DFT results

At the PBEsol on r2SCAN geometries level, the coherent twin boundary through the cations on (111) in HfC (Fm-3m) (remark: not checked against measurements) shows a planar fault energy of 820 mJ/m².

According to LDA on r2SCAN geometries, the quadruple Shockley stacking fault (4,4) on (0001) in SiC (P63mc) (4H polytype, Zhdanov numbers counted towards the Si face) (remark: not checked against measurements) has a planar fault energy of 14.5 mJ/m².

According to r2SCAN, the coherent twin boundary on (111) in ZnS (F-43m) (a rotation twin, under 3% compressive strain along the plane's normal, counting the work against that constant stress) (remark: not checked against measurements) has a planar fault energy of 10.6 mJ/m².

According to PBEsol on r2SCAN geometries, the (111) intrinsic stacking fault in a zinc-blende Ga0.75Al0.25Sb random alloy (solute atoms not allowed to segregate) (remark: the same calculation in r2SCAN missed its lab check) has a planar fault energy of 37.4 mJ/m².

At the HSE06 on r2SCAN geometries level, the shifted antiphase boundary on (110) in cubic gallium(III) nitride (F-43m) (remark: not checked against measurements) shows a planar fault energy of 1263 mJ/m².

At the HSE06 on r2SCAN geometries level, the I3 (T2) stacking fault on (0001) in hexagonal aluminum nitride (P6_3mc) (remark: not checked against measurements) shows a planar fault energy of 231 mJ/m².

According to r2SCAN, the intrinsic stacking fault on (111) in a random zinc-blende GaAs0.25P0.75 alloy (without segregation) (remark: this method missed its lab check) has a planar fault energy of 46.3 mJ/m².

At the r2SCAN level, the I3 (T2) stacking fault on (0001) in hexagonal beryllia (P6_3mc) (remark: not checked against measurements) shows a planar fault energy of 72.8 mJ/m² and an unrelaxed fault energy of 74.6 mJ/m².

According to HSE06 on r2SCAN geometries, the coherent twin boundary on (111) in cubic silicon (Fd-3m) (electron concentration 10×10²⁰ cm⁻³) (remark: not checked against measurements; the cell has little or no gap) has a planar fault energy of 30.8 mJ/m².

According to PBEsol on r2SCAN geometries, the coherent twin boundary on (111) in cubic gallium antimonide (F-43m) (rotation-type twin, free-carrier density 10×10²⁰ h⁺/cm³) (remark: not checked against measurements) has a planar fault energy of 20.6 mJ/m².

At the PBEsol on r2SCAN geometries level, the inclusion of four hexagonally stacked layers on (111) in cubic beryllium telluride (F-43m) (two-interface total) (remark: not checked against measurements) shows a planar fault energy of 37.4 mJ/m².

According to PBEsol on r2SCAN geometries, the I2 stacking fault on (0001) in ZnO (P63mc) (remark: the same calculation in r2SCAN missed its lab check) has a planar fault energy of 53.6 mJ/m².